Within DFT-r2SCAN, Zr₂SrBaO₆ [Amm2] ((001) plane strained biaxially by +3.6%, remaining dimensions unchanged) is found to have a mean electron mass of 0.63 electron masses. Sn2Ge2Se3Te [Pm] (+1.6% uniaxial strain along [010]) was studied in rev-vdW-DF2, where its mean electron mass equals 0.20 electron masses. Ca₃PCl₃ [Pm-3m] was studied in DFT-PBEsol, where its mean electron mass equals 0.42 electron masses. Within optB88-vdW, SiGe [Cm] (+3% shear strain between [010] and [001]) is found to have a mean electron mass of 0.28 electron masses. HfSiO₄ [P-3m1] was studied in TPSS, where its mean electron mass equals 0.81 electron masses. Within GLLB-SC, Hf₂SrBaO₆ [P4/mmm] ([001]–[110] shear strain: +2.25%) (remark: doubtful: the result may have an error that comes from the set-up or the analysis) is found to have a mean electron mass of 0.56 electron masses. Within LAK, M'-type TaLuO₄ is found to have a mean electron mass of 2.23 electron masses. Within MS2, wurtzite AlN [P6₃mc] ((10-10) plane strained biaxially by +1%, remaining dimensions unchanged) is found to have a mean electron mass of 0.28 electron masses. Within WC, Ga₃InO₆ [R3] (-1.5% equibiaxial strain in (0001)) is found to have a mean electron mass of 0.23 electron masses. Within LAK, TaScO₄ [I4₁md] is found to have a mean electron mass of 0.97 electron masses. Within DFT (LDA), Al₄PAs₃ [Amm2] is found to have a mean electron mass of 0.30 electron masses. TiHfSr₂O₆ [P4/mmm] was studied in DFT-PBEsol (remark: doubtful), where its mean electron mass equals 0.64 electron masses.